With revPBE, we obtain for RbInS2 in C2/c a calculated Eg of 2.09 eV.